Computed values

At the HSE06 on r2SCAN geometries level, selenium replacing silicon at the Shockley partial of 90° character in silicon (Si) in No. 227 (Burgers vector 1/6⟨112⟩, line along ⟨110⟩, glide plane (111), core structure: glide set, with the single-period reconstruction, one defect per 15.4 Å of line) (remark: the same calculation in r2SCAN missed its lab check; the clean core has a lower form, which was corrected for) shows a defect–dislocation interaction energy at EF = Eg/2 above the VBM, attraction counted as positive, charge 0 at the core and +1 in bulk of 1.24 eV, a binding energy to the dislocation in charge state +1 (positive = attractive) of 1.10 eV and a binding energy to the dislocation in charge state 0 (positive = attractive) of 1.59 eV.